Calculated properties

Calculations on a (110) slab of tetragonal ordered IrIn₀.₂Ga₀.₈ (space group P4/mmm, No. 123) (8.5 Å thick) with LDA yield a density of states within about 0.2 eV of the Fermi level of 0.519 states/eV per atom.
Calculations on a (112̄0) slab of trigonal Co2 Ge2 Ni1 Pd1 (space group P3m1, No. 156) (6.0 Å thick) with HISS yield a density of states within about 0.2 eV of the Fermi level of 0.257 states/eV per atom, a spin polarisation near the Fermi level of -2.93 % and a largest spin moment on one atom of 1.931 μB.
Calculations on the (10-11) surface of Ta5Ni8 (space group R-3m) (12.2 Å film) with r²SCAN+rVV10 yield a density of states within about 0.2 eV of the Fermi level of 0.884 states/eV per atom.
Calculations on a (101) slab of tetragonal Ag1 Sn1 (space group I4/m, No. 87) (8.9 Å thick) with HSE06 yield a density of states within about 0.2 eV of the Fermi level of 0.320 states/eV per atom.